Simulation summary

SOGGA11 gives V12CuGe3 (Pmmm) a density of states within about 0.4 eV of the Fermi level of 1.310 states/eV per atom.
SevenNet-l3i5 (machine-learned potential) predicts that Cu4Bi4Hf2O8Se3S (Amm2) has a volume of 15.2 Å³ per atom.
r2SCAN+rVV10 gives aluminum incorporated on the platinum sublattice (Al(Pt)) in PtPd4InGe (P4/mmm) (1 in 4) a density of states within about 0.4 eV of the Fermi level of 0.217 states/eV per atom.
HISS predicts that the (0 1 0) face of Sc2Cr2CSi2 (C2/m) (8.6 Å film) has a theoretical band gap of 0.00 eV.
PBEsol+SOC predicts that neutral antisite carbon on the nitrogen sublattice (C(N)) in PtNiC6N6 (Fm-3m) (28-atom cell) has a net spin moment of the cell of 3 μB, a largest spin moment on one atom of 1.572 μB and a largest orbital moment on one atom, in size of 0.114 μB.
r2SCAN gives ZrTi2In5 (I4/mmm) a formation energy of -0.31 eV per atom.
PET-MAD-S 1.6 (machine-learned potential) predicts that Hg8Zn4Se6Te3S3 (Cm) has a formation energy of -0.40 eV per atom.
vdW-DF2 predicts that Sb substituting for S (site 1 of 4) in 6R-TaS2 (R3m) (1 in 16) (remark: doubtful: it includes the strain energy of another functional's geometry) has a substitution energy of 2.76 eV.
r2SCAN gives nitrogen incorporated on the carbon sublattice (N(C)) (site 3 of 4) in Si2C (Cm) (25% N) a density of states within about 0.4 eV of the Fermi level of 0.121 states/eV per atom.
vdW-DF3-opt1 gives a two-dimensional (2D) nanosheet of ZrS2 (R-3m) (1 layer) a formation energy of -1.65 eV per atom.
PET-OMat-S (machine-learned potential) predicts that HfFe5 (F-43m) has a bulk modulus of 160 GPa.
HSE06 gives MgZnIn2Si2N6 (P1) an energy of mixing from ZnInSiN3 and MgInSiN3 in the Cc structure of 0.007 meV/atom.
HSE06 predicts that Cd4HgSeTe4 (Imm2) has a lattice constant a of 4.593 Å, a lattice constant b of 22.95 Å, a lattice constant c of 6.460 Å, a density of 6.044 g/cm³, a mean distance to the nearest neighbour of 2.770 Å and a shortest distance between two atoms of 2.665 Å.
r2SCAN predicts that gallium incorporated on the germanium sublattice (Ga(Ge)) in SrCd2Ge2 (I4/mmm) (1 in 10) has a density of states within about 0.4 eV of the Fermi level of 0.286 states/eV per atom.
PET-OMAD-S (machine-learned potential) predicts that the (11-20) face of Ta2VC2 (R-3m) (4.6 Å film) has a surface energy of 3.44 J/m².
rVV10 predicts that CoTeBr (C2/m) has a formation energy of -0.38 eV per atom.
PET-OMat-S (machine-learned potential) predicts that Zr2Rh3Ni3 (Pmmm) has a volume of 14.3 Å³ per atom.
PBEsol predicts that the (1 1 0) face of Ta2Se3 (P21/m) (8.9 Å film) has a density of states within about 0.2 eV of the Fermi level of 0.467 states/eV per atom.
r2SCAN gives selenium incorporated on the carbon sublattice (Se(C)) in MgC2 (P42/mnm) (1 in 32) a net spin moment of the cell of 2 μB and a largest spin moment on one atom of 0.744 μB.
HSE06 predicts that yttrium incorporated on the lanthanum sublattice (Y(La)) in La3HfBi5 (P63/mcm) (1 in 12) has a substitution energy of 0.65 eV.
PBEsol predicts that the neutral tin self-interstitial (Sn(i)) in ZrMn6GaSn5 (P-6m2) (39-atom cell) has a density of states within about 0.4 eV of the Fermi level of 0.571 states/eV per atom, a spin polarisation near the Fermi level of -2.54 % and a largest spin moment on one atom of 2.429 μB.
HSE06 gives copper incorporated on the gallium sublattice (Cu(Ga)) in CaRh3GaGe (P-6m2) (1 in 6) a density of states within about 0.4 eV of the Fermi level of 0.352 states/eV per atom.
r2SCAN+SOC gives Ta8NiB6 (Amm2) (middle pair) (remark: doubtful: it includes the strain energy of another functional's geometry) an interaction energy of the pair (negative for attraction) of -0.708 eV.
PBEsol+D3(BJ) predicts that Au3Al3SeS5 (Cm) (remark: doubtful) has a hole mass (harmonic mean over directions) of 0.605 m_e.
r2SCAN predicts that aluminum incorporated on the tin sublattice (Al(Sn)) (6-fold site) in CuMn2Sn2 (Pmma) (12.5% Al) has a density of states within about 0.4 eV of the Fermi level of 0.533 states/eV per atom, a spin polarisation near the Fermi level of -34.04 %, a net spin moment of the cell of 25.83 μB and a largest spin moment on one atom of 3.608 μB.
r2SCAN gives a neutral niobium vacancy defect (Vac(Nb)) (site 1 of 4) in Zr3Nb4N7 (Cm) (42-atom cell) a density of states within about 0.4 eV of the Fermi level of 0.315 states/eV per atom.
MACE-MPA-0 (machine-learned potential) predicts that Au substituting for Rh in Mg2RhAl3 (R-3m) (1 in 4) has a substitution energy of 1.43 eV.
r2SCAN predicts that a neutral tin vacancy defect (Vac(Sn)) in SnGeSi2O8 (P-4) (48-atom cell) has a mean outward shift of the defect site's first shell of neighbours of -0.365 Å and a largest shift of a host atom of 0.982 Å.
HISS gives In6TeS2Se3 (Cm) a mean electron effective mass of 0.15 electron masses.
HSE06@PBE gives the (11-20) face of Ca2NBr (R-3m) (5.5 Å film) a theoretical smallest direct gap of 1.502 eV.
r2SCAN predicts that ZrTaW2C4 (P21/m) has a volume of 11.2 Å³ per atom.
r2SCAN+SOC gives lanthanum incorporated on the yttrium sublattice (La(Y)) in YNi3Zn2 (Cmmm) (1 in 6) a density of states within about 0.4 eV of the Fermi level of 0.586 states/eV per atom.